Calculated properties

At the r2SCAN level, the (110) surface of Mg5AgIn4 (P4/mmm) (4.6 Å film) shows a mean distance to the closest neighbouring atom of 2.996 Å, an extent of the slab's atomic coordinates along the surface normal of 2.550 Å and a shortest interatomic distance d_min of 2.793 Å.
At the r2SCAN level, In substituting for Al in AgAl (Fd-3m) (1 in 16) shows a unit cell dimension a of 8.119 Å, an average bond length at the dopant site (12 nearest neighbors) of 2.941 Å and a change in cell volume per atom of 1.555 %.
According to PBEsol, SrMgZn₂F₈ (Cmmm, no. 65) (remark: doubtful) has a hole eff. mass (directional harmonic avg.) of 5.334 m0.
At the r2SCAN level, Co₂WSi₂ (I4/mmm, no. 139) shows a formation energy of -0.07 eV per atom.
At the BEEF-vdW level, Fe₄CoPt₃ (C2/m, no. 12) shows a DOS near E_F (about ±0.4 eV) of 0.890 states/eV per atom, a spin polarisation in the vicinity of the Fermi level of -56.62 % and a largest on-site spin moment of 2.889 μB.
According to HISS, the (001) surface of scheelite-type ScVO₄ (I4₁/a, no. 88) (10.6 Å thick film) has an E_vac − E_CBM of 4.78 eV.
According to PBEsol, Oᵢ× in ordered Ag₇Sn₀.₅Ge₀.₅ (Amm2, no. 38) (32-atom host supercell, chemical potentials taken from the elemental phases) has an E_form of -0.35 eV.
At the r2SCAN level, Bi_Si (next to 1 Ir, 4 Ni and 4 Pd) in IrPdNi₂Si₂ (P4mm, no. 99) (on 1 of 8 sublattice sites) shows a ΔE_sub of 3.08 eV.
According to r2SCAN+SOC, the (11-20) surface of Ru₅RhPt₂ (P3m1, no. 156) (4.1 Å thick film) has a calculated energy gap of 0.00 eV.
According to r2SCAN+SOC, B_C (next to 3 Nb and 3 W) in ordered Ta₁.₅Nb₁.₅WC₂ (P3m1, no. 156) (on 1 of 16 sublattice sites) has a DOS near E_F (about ±0.4 eV) of 0.349 states/eV per atom.
According to PBEsol, the (11-20) surface of NiAs-type CoSb (P6₃/mmc, no. 194) (9.6 Å thick film) has a DOS near E_F (about ±0.4 eV) of 1.113 states/eV per atom.
According to r2SCAN, the (110) surface of TiNbWAl (P4mm) (4.6 Å film) has a DOS near E_F (about ±0.2 eV) of 1.027 states/eV per atom.
According to LDA, V_Fe× in marcasite FeS₂ (Pnnm, no. 58) (24-site supercell, μ_Fe at the Fe-rich limit) has an E_form of 3.52 eV.
According to PET-OMat-S (machine-learned potential), V_Cu× (next to 4 Cu and 4 Pt) in Ba₂Pt₅Cu₅ (Pmmm, no. 47) (24-atom host supercell, chemical potentials taken from the elemental phases) has an E_form of 1.25 eV.
According to LAK, Na₂AgCl₃ (I4/mmm, no. 139) (remark: doubtful: it includes the strain energy of another functional's geometry) has a formation energy of -1.74 eV per atom.
According to HSE06, the (010) surface of BaN₃Cl (P2₁/m, no. 11) (4.4 Å thick film) has a mean distance to the closest neighbouring atom of 1.851 Å, an extent of the slab's atomic coordinates along the surface normal of 3.788 Å and a shortest interatomic distance d_min of 1.152 Å.
According to r2SCAN, a neutral Rh-on-Pt antisite in YRhPt (Imma) (36-atom cell) has a mean outward relaxation of the nearest neighbours around the defect of -0.021 Å and a maximum change in position of a host atom of 0.026 Å.
According to BLYP, the (100) surface of BaSr₃Pd (I4mm, no. 107) (6.0 Å thick film) (remark: doubtful: it includes the strain energy of another functional's geometry) has a surface formation energy of 0.37 J m-2.
According to PBEsol, the (100) surface of PdIn₂ (Fddd, no. 70) (8.2 Å thick film) has a WF of 4.15 eV.
According to r2SCAN, the (101) surface of Ti3Ru2 (P4/mmm) (6.0 Å film) has a mean distance to the closest neighbouring atom of 2.495 Å, an extent of the slab's atomic coordinates along the surface normal of 5.471 Å and a shortest interatomic distance d_min of 2.448 Å.
According to r2SCAN, the (100) surface of RuB (Immm) (7.2 Å film) has a mean distance to the closest neighbouring atom of 1.975 Å, an extent of the slab's atomic coordinates along the surface normal of 5.620 Å and a shortest interatomic distance d_min of 1.800 Å.
At the r2SCAN+SOC level, the (10-10) surface of PdAu₃Cu₂In₃ (P-62m, no. 189) (13.2 Å thick film) (remark: doubtful: it includes the strain energy of another functional's geometry) shows a surface formation energy of 1.02 J m-2.
At the HSEsol level, the (001) surface of WCo₈ (I4/mmm, no. 139) (5.2 Å thick film) shows a calculated energy gap of 0.00 eV.
According to HSE06, the (100) surface of SrIr₂Ge₂ (I4/mmm, no. 139) (4.2 Å thick film) has a WF of 4.11 eV.
At the vdW-DF-cx+U level, Ga_Zn in La₂ZnCrO₆ (R-3, no. 148) (on 1 of 4 sublattice sites) shows a total magnetic moment per cell of 8.999 μB and a largest on-site spin moment of 2.801 μB.
According to HSE06, a (100) film of Mg4CuZn (about 13 Å thick, with In for the outermost Mg) has a DOS near E_F (about ±0.2 eV) of 0.315 states/eV per atom.
According to LDA, the (001) surface of MnGaSi (I4/mmm, no. 139) (9.2 Å thick film) (remark: doubtful: it includes the strain energy of another functional's geometry) has a surface formation energy of 1.18 J m-2.
According to HSE06, a slab model of the (110) surface of MnAu₈Cu₂ (around 8 Å in thickness, indices relative to the ordered structure's axes, outermost Au exchanged for Pd) (remark: doubtful: the result may have an error that comes from the set-up or the analysis) has a largest on-site spin moment of 4.463 μB.
According to HSEsol, a free-standing 2D crystal of InClBr₂ (C2, no. 5) (layer count 3) has an E_vac − E_VBM of 8.26 eV.
At the LDA level, GaAl3As3Sb (Amm2) (remark: doubtful: it includes the strain energy of another functional's geometry) shows a formation energy of -0.31 eV per atom.
According to HSE06, the (100) surface of ZnIn₂GeN₄ (I-42m, no. 121) (9.5 Å thick film) (remark: doubtful: it includes the strain energy of another functional's geometry) has a surface formation energy of 2.57 J m-2.
At the PBEsol level, a slab model of the (110) surface of SrMnZrN₃ (around 9 Å in thickness, indices relative to the ordered structure's axes, outermost Sr exchanged for Pb) (remark: doubtful) shows an E_vac − E_VBM of 3.42 eV.